First-principles data

We ran r2SCAN on Fe₂NiPt₃ (space group P4/mmm) and found that its E_form is -0.26 eV per atom.

We ran optB88-vdW on Ag₅Cu₄ (space group Fmmm) (remark: doubtful: it includes the strain energy of another functional's geometry) and found that its E_form is 0.04 eV per atom.

When As₂HfTi₂Zr (space group I4mm) is calculated with r²SCAN+SOC (remark: doubtful: it includes the strain energy of another functional's geometry), the E_form is -1.06 eV per atom.

When As₂Na₅Rb (space group Immm) is calculated with r2SCAN, the E_form is -0.50 eV per atom.

We ran r2SCAN on Hf₅Ru₆Zr (space group Cmmm) and found that its E_form is -0.84 eV per atom.

When AgCaGaMg (space group F-43m) is calculated with HSE06 (remark: doubtful: it includes the strain energy of another functional's geometry), the E_form is -0.27 eV per atom.

When Al₂Se₄Zn (space group Fd-3m) is calculated with HSE06, the E_form is -0.97 eV per atom.

We ran r²SCAN+D3(BJ)-ATM on AlGaHf (space group P4/nmm) and found that its E_form is -0.46 eV per atom.

We ran PET-OMat-S+D3(BJ) (machine-learned potential) on MgHgZn2Te4 (space group I-42m) and found that its E_form is -0.40 eV per atom.

We ran PBEsol on Ag₃CuGa₄Pt₈ (space group Immm) and found that its E_form is -0.37 eV per atom.

We ran vdW-DF-cx on CoPSc (space group Pnma) (remark: doubtful: it includes the strain energy of another functional's geometry) and found that its E_form is -1.23 eV per atom.

We ran PBEsol on Co₄TaZr (space group F-43m) and found that its E_form is -0.28 eV per atom.